Simulation summary

GdH2Br (R-3m, no. 166) by r2SCAN+rVV10 → layer thickness between outermost nuclei 7.15 Å, layer strain when freed 0.0 %, layer spacing in the crystal 10.32 Å, shortest contact between layers 3.86 Å
CdGeAsP (I2_12_12_1, no. 24), H interstitial (H_i) by r2SCAN with HSE06 band edges → transition level below conduction band (+1/0) 0.00 eV
orpiment (As2S3) (P2_1/c, no. 14) by r2SCAN+rVV10 → nearest neighbours (As–S) 2.25 Å
h-BN (P6_3/mmc, no. 194), N vacancy (V_N) by r2SCAN+rVV10 with HSE06 band edges (remark: The perfect crystal gains by a distortion that a defect or a carrier set off in another calculation, so it is probably unstable at 0 K, and these numbers are for the undistorted form) → emission width at 300 K (hole capture at charge 0) 0.58 eV
NbSiSb (P4/nmm, no. 129), (100) surface plane, outermost layer NbSiSb, subsurface NbSiSb by DFT (r2SCAN) → tensile surface stress averaged over directions 1.0 N/m
MgZn3S4 (I-42m, no. 121), S self-interstitial (S_i) by r2SCAN with HSE06 band edges → emission width at 300 K (electron capture at charge +1) 0.38 eV
orthorhombic PdS2 (Pbca, no. 61), F substituting for S (F_S) by hybrid DFT (HSE06) (remark: further charges may be stable) → transition level above valence band (0/-1) 0.22 eV, transition level below conduction band (0/-1) 0.64 eV
Ag2CdSiTe2Se2 (C2, no. 5), Ag vacancy (V_Ag), under the most favorable growth conditions for the defect by r2SCAN+rVV10 with HSE06 band edges → formation energy with Fermi level in mid gap -0.03 eV
tetragonal KHF2, Li interstitial (Li_i), under the most favorable growth conditions for the defect by r2SCAN with HSE06 band edges → formation energy with Fermi level in mid gap 1.23 eV
K2TeO3 (P-3, no. 147), Te-on-K antisite (Te_K), 1b (0, 0, 0.5) by r2SCAN with HSE06 band edges → unpaired electrons (charge +3) 0.00, unpaired electrons (charge +1) 0.00, unpaired electrons (charge -1) 0.00, unpaired electrons (charge -2) 1, unpaired electrons (charge -3) 0.00
Si3N4, diffusion of interstitial Ca, β-phase, doubly positive by RPA+ on HSE06's orbitals (remark: this method missed its lab check) → migration barrier (along [0 0 1]) 0.15 eV
SiGe, diffusion of interstitial B, ordered zinc-blende, singly positive by RPA+ on r2SCAN's orbitals → migration barrier (in all three dimensions) 0.59 eV